Calculated properties

Formula & Space group & Method & Volume-normalized absorption cross section of a small nanosphere in water (400–700 nm) [μm²/μm³] & Volume-normalized absorption cross section of a small nanosphere in water (700–1350 nm) [μm²/μm³] \\
\hline
Al$_{6}$CuLa$_{2}$Si$_{4}$ & R$\bar{3}$m & r2SCAN meta-GGA & 10 & 5.3 \\
Mg2Ag2Au & C2/m & r2SCAN meta-GGA & 17 & 2.2 \\
In$_{2}$Au$_{4}$Y$_{3}$ & Amm2 & r2SCAN meta-GGA & 17 & 5.3 \\
IrY$_{4}$Se$_{2}$S & Imma & r2SCAN meta-GGA & 12 & 17 \\
V$_{3}$Ta$_{2}$B$_{6}$ & Cmmm & r2SCAN meta-GGA & 13 & 4.7 \\
Fe15Pd & Pm-3m & r2SCAN meta-GGA & 16 & 5.8 \\
Y3Ni3Al8 & C2/m & r2SCAN meta-GGA & 14 & 4.8 \\
Ag$_{2}$Mg$_{9}$Y$_{3}$ & Immm & r2SCAN meta-GGA & 23 & 5.2 \\
PtNiFe$_{4}$ & Pmmm & r2SCAN meta-GGA & 15 & 5.3 \\
Zn$_{2}$Pd$_{3}$Sc$_{2}$ & C2/m & r2SCAN meta-GGA & 24 & 5.8 \\
Ga$_{4}$Au$_{4}$Ca$_{3}$ & Immm & r2SCAN meta-GGA & 37 & 4.0 \\
CaRhSi4 & C2/m & r2SCAN meta-GGA & 13 & 5.0 \\
SnCo$_{3}$La$_{2}$ & R$\bar{3}$m & r2SCAN meta-GGA & 13 & 5.4 \\
YMgNiCu & F-43m & r2SCAN meta-GGA & 33 & 5.8 \\
AlNi$_{3}$Ti$_{2}$ & Cmmm & r2SCAN meta-GGA & 9.7 & 7.5 \\
Ga$_{4}$Cu$_{3}$PdSr$_{2}$ & P$\bar{4}$m2 & r2SCAN meta-GGA & 29 & 3.6 \\
Zn$_{2}$Ir$_{3}$Y & P6/mmm & r2SCAN meta-GGA & 20 & 3.2 \\
Ga$_{3}$CuSr & I4mm & r2SCAN meta-GGA & 18 & 5.3 \\
Rh$_{4}$MgY & F$\bar{4}$3m & r2SCAN meta-GGA & 16 & 3.0 \\
Ni$_{2}$LaP$_{2}$ & P4/nmm & r2SCAN meta-GGA & 16 & 7.3 \\
Sn$_{3}$InIr$_{2}$Sr$_{2}$ & Cm & r2SCAN meta-GGA & 19 & 7.3 \\
Ru$_{2}$LaAs$_{2}$ & I4/mmm & r2SCAN meta-GGA & 15 & 7.1 \\
SnTi$_{3}$H & Pm$\bar{3}$m & r2SCAN meta-GGA & 18 & 6.0 \\
RhRuCr$_{4}$ & F$\bar{4}$3m & r2SCAN meta-GGA & 7.1 & 2.7 \\